DFT results

[r2SCAN+rVV10//rev-vdW-DF2] RhH(PF3)* → Rh(PF3)* + H* on Rh(111) (remark: this method puts whole depositions too far uphill; a ligand is bound by another atom than usual; the slab's lower magnetic state isn't used): reaction energy (each species adsorbed separately) = 0.33 eV
[HSE06-D3(BJ)//r2SCAN+rVV10] a-Al2O3 (7.2 OH/nm²), reaction OH* + pyrrole → NC4H4* + H2O, lateral cell area: 1.11 nm² (remark: not checked against measurements; one patch of a glass that a learned potential made; other bonds change too; the slab has a lower form): reaction energy (from the separated reactants to the adsorbed products) = -0.11 eV, reaction energy (from the separated reactants to the separated products) = 0.88 eV, desorption energy of the gaseous product = 1.00 eV
[rev-vdW-DF2] MoCl4* + H* → MoCl3* + HCl* on the Si-terminated (10-11) surface of hexagonal MoSi2 (remark: this method puts whole depositions too far uphill; the surface itself rearranges): reaction energy (each species adsorbed separately) = 0.46 eV
[optB88-vdW//rev-vdW-DF2] COOH(ads) → CO2(ads) + H(ads) on Si-terminated NiSi2(111) (remark: not checked against measurements): reaction energy (each species adsorbed separately) = -0.30 eV
[rev-vdW-DF2] the reaction CCCC* → 2 C2* on Si-terminated Mo3Si(110) (remark: not checked against measurements): reaction energy (each species adsorbed separately) = -0.08 eV
[RPBE//rev-vdW-DF2] the reaction Pt(CH2CHCH)* → Pt* + CH2CHCH* on Si-terminated PtSi(011) (axes b < a < c) (remark: this method puts whole depositions too far uphill): reaction energy (each species adsorbed separately) = -0.09 eV
[r2SCAN+rVV10] clean (100)-oriented TiN surface, reaction Ru(tmm)(CO)3 → Ru(tmm)(CO)2* + CO* (Ru(tmm)(CO)3 = tricarbonyl(trimethylenemethane)ruthenium) at a full inhibitor layer of trichloro(propyl)silane (bound by Si(nPr)Cl3 → SiC3H7Cl2* + Cl*; 1.7 per nm²), lateral cell area: 1.78 nm² (remark: not checked against measurements): reaction energy (from the separated reactants to the adsorbed products) = -0.60 eV
[rev-vdW-DF2] the reaction CH3C(CH2)CH3* → CH3C(CH2)CH2* + H* on Ru(10-15) (remark: not checked against measurements): reaction energy (each species adsorbed separately) = -0.61 eV